Calculated properties

SnHf2SiO8 (space group Pmm2) / r2SCAN meta-GGA (remark: doubtful: it includes the strain energy of another functional's geometry) / alloy formation enthalpy from the Pmma parent compounds HfSiO4 and HfSnO4 0.706 meV atom⁻¹